Simulation summary

When a 2D form of ordered BiBr0.5Cl2.5 is calculated with r²SCAN (remark: doubtful), the E_vac − E_CBM is 4.25 eV.
When NiSi2Ti(100) [Pmn21] (3.8 Å film) is calculated with r2SCAN+rVV10, the workfunction is 4.62 eV.
When AsGaNi2(100) [Pmn21] (6.9 Å film) is calculated with PBE, the density of states within about 0.2 eV of the Fermi energy is 0.543 states/eV per atom.
When a (11-20)-oriented surface of MgSiN2 (magnesium silicon nitride) [P3m1] (9.3 Å film) is calculated with r²SCAN, the E_vac − E_CBM is 2.79 eV.
When the (100) surface of orthorhombic ZnSiN2 [Pna21] (5.2 Å film) is calculated with PBEsol, the specific surface energy is 1.85 J/m2.
We ran PBE on CoNi3Si4(001) [P21/m] (7.7 Å film) and found that its density of states within about 0.2 eV of the Fermi energy is 0.454 states/eV per atom.
When the Ga_Zn defect (site 4 of 4) in ordered Mg0.2Zn0.8O [R3m] (25% Ga) is calculated with PBE, the calculated E_LUMO − E_HOMO is 0.000 eV.
In experiments on AlAs (zincblende, F-43m), the electron affinity is 3.5 eV (298 K). We ran SCAN on WZ aluminium arsenide(10-10) (13.9 Å film) and found that its E_vac − E_CBM is 3.83 eV.
As measured, MgTa2O6 (P42/mnm) has a = 4.71, c = 9.2 Å (tetragonal, FeTa2O6 type). We ran PBE on MgTa2O6 [P42/mnm] and found that its lattice parameter a is 4.774 Å, its unit-cell edge length c is 9.254 Å, its D_calc is 7.594 g/cm3, its average nearest-neighbour interatomic distance is 2.005 Å and its minimum nearest-neighbour distance is 1.988 Å.
When the (10-10) surface of PtCu5 [P-3m1] (9.1 Å film) is calculated with PBEsol, the average nearest-neighbour interatomic distance is 2.477 Å, the extent of the slab's atomic coordinates along the surface normal is 7.901 Å and the minimum nearest-neighbour distance is 2.432 Å.
When a 2D form of CrSBr (chromium thiobromide) [Pmmn] (2 layers) is calculated with LDA, the ionization energy is 5.90 eV.
We ran EAM (force field) on FeNi2Pd(100) [I4/mmm] (3.6 Å film) and found that its specific surface energy is 1.74 J/m2.
We ran r²SCAN on OsRuTi2 [Fm-3m] and found that its calculated Eg is 0.00 eV.
We ran PET-OMat-S (machine-learned potential) on ordered W0.6Mo0.4(110) [I4/mmm] (4.4 Å film) and found that its specific surface energy is 2.88 J/m2.
We ran LDA on the (100) surface of Ni2MnGa [I4/mmm] (7.5 Å film) and found that its density of states within about 0.2 eV of the Fermi energy is 0.777 states/eV per atom, its spin polarisation in the vicinity of the Fermi level is -14.16 % and its maximum spin magnetic moment on a single atom is 3.688 μB.
We ran PBEsol on AsIn3P2(110) [P4mm] (11.3 Å film) and found that its calculated Eg is 0.00 eV.